## Ir2Zr2Ca (I4/mmm), +1.5% biaxial strain in the (001) plane
DFT-PBEsol results
atomic volume: 22.2 A^3/atom

## Al3Mo2 (P4/m)
PET-MAD-S 1.6 (machine-learned potential) results
heat of formation: -0.21 eV/atom

## PdTiZr (P4/mmm)
DFT-r2SCAN results
theoretical energy gap: 0.00 eV

## CdCu2GeS3Se (Cm)
DFT-PBEsol results
remark: doubtful: the gap is so narrow that the bands may be inverted
reciprocal of the direction-averaged inverse hole effective mass: 1.072 m0

## BiSbS2Te (Cm)
r2SCAN0 results
remark: doubtful: it includes the strain energy of another functional's geometry
E_mix (ref. Bi2S2Te and Sb2S2Te, both R3m): -1.446 meV per atom

## HgAg2GeSe2Te2 (Fmm2), -3% uniaxial strain along [100]
SG4 results
remark: without LO-TO splitting
highest Γ-point phonon frequency: 245 cm^-1

## ZnPbCdMgSe4 (I-4)
rSCAN results
remark: doubtful: it includes the strain energy of another functional's geometry
heat of formation: -0.84 eV/atom

## Li4CaSb2 (R-3m)
DFT-HSE06 results
theoretical energy gap: 1.23 eV

## In2ScYN4 (I-4m2), +4.5% biaxial strain in the (001) plane
SevenNet-l3i5 (machine-learned potential) results
atomic volume: 14.0 A^3/atom

## ZnSnO2 (P6_3mc)
SCAN+rVV10 results
theoretical smallest valence-to-conduction band gap at the same k-point: 0.915 eV

## NiV (P2_1/m), +0.8% uniaxial strain along [010]
DFT-HSE06 results
theoretical energy gap: 0.00 eV

## InNb8 (Fmmm)
SevenNet-l3i5 (machine-learned potential) results
remark: without LO-TO splitting
highest Γ-point phonon frequency: 185 cm^-1

## NbOCl2Br (C2/m)
rVV10 results
remark: without LO-TO splitting
highest Γ-point phonon frequency: 386 cm^-1

## YRbTe2 (R3m), on the lattice of CsYTe2
B1WC results
theoretical smallest valence-to-conduction band gap at the same k-point: 2.624 eV

## LaIr3Pt2 (P6/mmm), on the lattice of LaIr3Ni2
optB88-vdW results
density of states N(E) averaged over approximately EF ± 0.2 eV: 0.732 states/eV per atom

## Au (R-3m)
DFT-r2SCAN results
phonon-limited in-plane resistivity ρab at room temperature: 3.275 μΩ cm
c-axis electron-phonon resistivity at room temperature: 3.757 μΩ cm
electron-phonon coupling constant λ: 0.253
electronic mean free path ℓ at room temperature: 25.76 nm
measured: Au (Fm-3m): resistivity = 2.35 μΩ cm (DC), resistivity = 2.3 μΩ cm (298 K), electron–phonon coupling constant = 0.13 (femtosecond pump-probe reflectivity)